| crystal | space group | theory | ħω_p [eV] | RMS Fermi velocity [×10⁵ m/s] | interconnect figure of merit ρλ [×10⁻¹⁶ Ω m²] | ω<sub>p</sub>,min [eV] | maximum plasma frequency [eV] | ρλ product along the best axis [×10⁻¹⁶ Ω m²] |
|---|---|---|---|---|---|---|---|---|
| La2AuN | Pnma | r²SCAN+rVV10 | 1.93 | 2.84 | 40.2 | 1.52 | 2.45 | 28.2 |